Formula & Space group & System & Functional & Remark & Result \\
\hline
ZrTa3Ir4Si4 & Pm & neutral Ta vacancy (next to 6 Ir, 5 Si, 2 Ta and 2 Zr), 24-atom cell & vdW-DF3-opt1 & - & density of states within about 0.4 eV of the Fermi level 0.520 states/eV per atom \\
Fe2Pd8Al & C2/m & - & EAM (force field) & - & volume 14.3 Å³ per atom \\
As$_5$P & Aem2, #39 & nanosheet, 2 layers thick & r2SCAN+D3(BJ) & doubtful & electron affinity 4.00 eV \\
Ta$_5$Pt(1 1 0) surface & C2/m, #12 & film thickness 6.3 Å & HSE & - & work function 3.90 eV \\
Ti$_3$TaAl$_2$C$_2$ & P3m1, #156 & substitutional niobium on the titanium site (site 2 of 3), 1 of 12 replaced & HSEsol & - & density of states within about 0.4 eV of the Fermi level 0.241 states/eV per atom \\
CsHg$_2$GaSe$_4$(0 0 1) surface & I222, #23 & film thickness 9.1 Å & GGA-PBEsol & - & electron affinity 3.91 eV \\
MgRh5Zn4 & P4/mmm & (110) surface, 8.5 Å film & BLYP & - & work function 4.10 eV \\
FrLi$_2$AgS$_2$ & C2/m, #12 & - & HSE & - & energy of formation -0.92 eV per atom \\
AuSn$_2$Bi & R3m, #160 & - & GGA-PBEsol & - & lowest optical phonon at the zone centre (negative if imaginary) 50.72 cm⁻¹ \\
Ti4CuGaN2 & P-6m2 & Co substituting for Cu, 1 in 4 & GGA-PBEsol & - & substitution energy 0.03 eV \\
RuRhAl$_2$(1 1 0) surface & Fm$\bar{3}$m, #225 & film thickness 8.4 Å & r²SCAN & - & surface energy 2.44 J/m² \\
PdNiSn$_4$ & P4/mmm, #123 & - & HISS & - & calculated band gap 0.00 eV \\
Ti4MoC4 & I4/m & (100) surface, 10.1 Å film & GGA-PBEsol & - & calculated band gap 0.00 eV \\
monoclinic tungsten diphosphide & - & substitutional tantalum on the tungsten site, 1 of 12 replaced & HISS & - & density of states within about 0.4 eV of the Fermi level 0.214 states/eV per atom \\
YSc4 & I4/m & (110) surface, 10.4 Å film & LDA & - & calculated band gap 0.00 eV \\
Ba3In2Ge2 & Immm & - & WC & - & density of states within about 0.2 eV of the Fermi level 0.389 states/eV per atom \\